DFT results

ScPd5Zn4 (P4/mmm), (110) surface, 9.0 Å film by SOGGA => vacuum work function 4.42 eV
HfSTe, two-dimensional crystal by WC (remark: doubtful) => vacuum work function 4.90 eV